Simulation summary

[HSE06] zinc blende Si0.5Ge0.5 (F-43m), Cu_Si, an ordered alloy, charge 0, spin 1/2, about Cs symmetry, nucleus: Si with 4 Ge at 2.40 to 2.41 Å, 5.99 Å from the atom with the most spin (remark: not the lowest state that a search found; not HSE06's ground state; probably depends on the cell's size; a mean over unlike nuclei or directions; sensitive to the k-mesh; rough, as it's sensitive to the k-mesh; the isotropic part lacks core polarization): principal ²⁹Si hyperfine value (smallest in size) = -15.1 MHz, principal ²⁹Si hyperfine value (middle in size) = -15.9 MHz, principal ²⁹Si hyperfine value (largest in size) = -32.7 MHz
[PBEsol (partly with r²SCAN force constants) + T-matrix and Boltzmann transport] monoclinic zirconium oxide, Al_Zr, charge -1, no free-carrier scattering, 1e20 defects/cm³, averaged over directions (remark: the same calculation in r2SCAN missed its lab check on dopants that give free carriers; the defect's scattering is probably a little low; the host's anharmonic force constants fit less well than usual): lattice thermal conductivity at 200 K = 14.3 W/(m K), lattice thermal conductivity at 400 K = 7.26 W/(m K), lattice thermal conductivity at 600 K = 5.11 W/(m K)
[r²SCAN + T-matrix] β-silicon nitride (P63/m), La_Si, charge -1, La relaxed off the site, like an interstitial beside a vacancy (remark: not checked against measurements; the defect's scattering is probably a little low; a weak resonance can come from the cell's size; this method makes the pure crystal's conductivity far too high): resonant phonon-scattering frequency = 2.3 THz
[HSE06] N on O's site in amorphous In-Ga-Zn oxide (In:Ga:Zn = 2:1:2), at an O site originally bonded to Ga at 1.90 Å, Zn at 2.05 Å, Zn at 2.05 Å, Zn at 2.05 Å (remark: a learned potential made the glass; not checked against measurements, and a related check on crystals missed; a single hole may be bound too weakly; one site in one model): transition level below conduction band (+1/0) = -0.43 eV, transition level below conduction band (0/-1) = 0.61 eV, transition level above valence band (+1/0) = 2.69 eV, transition level above valence band (0/-1) = 1.65 eV
[harmonic transition-state theory on optB88-vdW//rev-vdW-DF2] MoO2Cl2* → MoO2Cl* + Cl* on Mo(110) precovered with 5.3 Cl/nm², 1.12 nm² cell (remark: the same calculation in rev-vdW-DF2 missed its lab check on clean surfaces' barriers; the layer rearranges into a higher form than its reference, and a lower one may exist; may be too fast, as any rise to the separated fragments isn't counted): log10 of the reaction probability per collision from the gas (300 °C, if the layer doesn't block it) = 0.0
[r2SCAN] a-Ga2O3, O atom (bonded to 4 Ga; 3.38 Å from the defect) at interstitial H (charge -1; as a hydroxyl; nearest metals Ga at 2.4 Å, Ga at 2.6 Å, Ga at 2.7 Å, Ga at 2.8 Å and Ga at 2.9 Å) (remark: such values missed their lab check; a learned potential made the glass; metals trap two of the electrons, and in HSE06 such forms are almost never as stable as charge +1; includes a lasting rearrangement of the glass; the sign means little, as η is near 1): quadrupole coupling C_Q of ¹⁷O = 1.12 MHz, field-gradient asymmetry η = 0.99
[LDA] polar orthorhombic (Pca21) HfO2 with Cd on 3.12% of the cation sites and compensating vacancies on 1.56% of the O sites, stress-free, one quasi-random Hf31CdO63 cell, uniform polarization reversal with oxygen crossing the cation planes, through Pbcm (remark: the same calculation in r2SCAN+rVV10 missed its lab check; real films switch at far lower fields): intrinsic coercive field from the path's steepest slope (forward) = 18.7 MV/cm, intrinsic coercive field from the path's steepest slope (backward) = 18.7 MV/cm
[HSE06-D3(BJ)//r²SCAN+rVV10] a-SiO2 with an OH site density of 4.1 sites/nm², reaction [C2H3O2]* + HfI4 → I* + [C2H3O2]HfI3 at a full inhibitor layer of acetic acid (bound by AcOH + OH* → C2H3O2* + H2O; 3.4 per nm²), 1.45 nm² cell (remark: not checked against measurements; one patch of a glass that a learned potential made; the slab has a lower form): transition-state energy (relative to the separated reactants) = 0.36 eV, activation barrier (from the adsorbed state) = 2.08 eV, reaction energy (from the separated reactants to the adsorbed products) = -0.83 eV, reaction energy (from the separated reactants to the separated products) = 0.19 eV
[ωB97M-V/SMD//B3LYP-D4 with no outer waters] aqueous ligand substitution [MoO2F3(H2O)]⁻ + HF → [MoOF4(OH)]⁻ + H2O (remark: not checked against measurements, and ωB97M-V/SMD's mean absolute error on binding constants is 8.1 log units): log10 of the equilibrium constant at 25 °C = -4.0, standard Gibbs energy of reaction at 25 °C = 22.6 kJ/mol
[ωB97M-V/C-PCM//B3LYP-D4] formation of H2O and Ga(OH)2(OAsH2)(H2O) from H2O2 and Ga(OH)2(AsH2)(H2O) in aqueous solution, undissociated molecules at 1 mol/L in pure water, no explicit solvent (remark: checked against only a few measurements): Gibbs energy of reaction at 25 °C = -293.4 kJ/mol
[ωB97M-V without VV10//ωB97X-D3(BJ)] gaseous Ru(dmae)2, name: bis(2-dimethylaminoethoxo)ruthenium (remark: not checked against measurements; a ground state's spin is unsure): mean static electronic polarizability = 23.6 Å³
[r²SCAN+rVV10] P21/c monoclinic phase of HfO2 with Al dopants on 6.25% of cation sites and Ta co-dopants on 6.25%, stress-free, one quasi-random Hf28Al2Ta2O64 cell: mean static permittivity (at fixed strain) = 17.9, lowest principal static permittivity (at fixed strain) = 14.8, middle principal static permittivity (at fixed strain) = 18.7, highest principal static permittivity (at fixed strain) = 20.2
[r²SCAN+rVV10] single Al atom on freestanding pristine monolayer 1H-WSe2, where it lands (remark: this method missed its lab check): distance from the sheet's mid-plane = 3.47 Å
[PBEsol (partly with r²SCAN force constants) + T-matrix and Boltzmann transport] rock salt magnesia, K_Mg, charge -1, no free-carrier scattering, 1e20 defects/cm³ (remark: the same calculation in r2SCAN missed its lab check on dopants that give free carriers; the defect's scattering is probably a little low): lattice thermal conductivity at 200 K = 64.4 W/(m K), lattice thermal conductivity at 400 K = 32.4 W/(m K), lattice thermal conductivity at 600 K = 21.2 W/(m K)
[r²SCAN with semicore states] gallium zinc oxide (amorphous, 1 Ga per 2 Zn), O atom (bonded to 1 Ga and 2 Zn at 1.82 to 1.90 Å), defect-free, quenched sample 2 (remark: such values missed their lab check; a learned potential made the glass): quadrupole coupling C_Q of ¹⁷O = 5.09 MHz
[r2SCAN] non-polar orthorhombic (Pbcn) HfO2 with Y on 6.25% of the cation sites, compensating vacancies on 1.56% of the O sites and uncompensated vacancies on 3.12% of the O sites, stress-free, one quasi-random Hf30Y2O61 cell (remark: not checked against measurements; an electronic state is unsure): calculated band gap (counting any defect levels) = 1.2 eV